With DFT (PBE), we obtain for an InAlPAs(11-20) slab [R3m, No. 160] (t_film = 6.1 Å) a theoretical direct gap Eg,dir of 0.449 eV.
With r²SCAN+D4, we obtain for sulfur on the iodine site (site 1 of 2) in 4H-CdI2 [P6_3mc, No. 186] (1 of 16 replaced) (remark: doubtful) a M_tot per cell of 1 Bohr magnetons.